{"formula": "CH3NHCH adsorbed on Al/Co-terminated CoAl(110)", "xc": "rev-vdW-DF2", "remark": "some starts fell apart, so it may be short-lived", "q_ads (Bader) [e]": -0.53, "work function change upon adsorption at one adsorbate per 0.91 nm² [eV]": -0.97, "highest adsorbate normal-mode frequency (harmonic approximation) [cm⁻¹]": 3262}
{"formula": "HCN adsorbed on Ru(0001) precovered with 7.9 F per nm²", "case": "1.02 nm² cell", "xc": "rev-vdW-DF2", "q_ads (Bader) [e]": -0.51, "adsorbate-induced work function change [eV]": -0.42, "highest adsorbate normal-mode frequency (harmonic approximation) [cm⁻¹]": 3044}
{"formula": "HCl adsorbed on an amorphous HfO2 surface carrying 6.7 F per nm²", "case": "molecularly adsorbed at 0.84 per nm²", "xc": "r2SCAN+rVV10", "remark": "one small patch, and a learned potential made the glass; the surface is metastable, as it has a lower form; at best metastable, as a reacted form is lower in r2SCAN+rVV10", "adsorbate net charge from Bader analysis [e]": 0.06, "adsorbate-induced shift of the vacuum level [eV]": -0.29}
{"formula": "atomic Si adsorbed on Rh(211)", "xc": "rev-vdW-DF2", "q_ads (Bader) [e]": 0.66, "work function change upon adsorption at one adsorbate per 1.07 nm² [eV]": 0.02, "highest adsorbate normal-mode frequency (harmonic approximation) [cm⁻¹]": 296}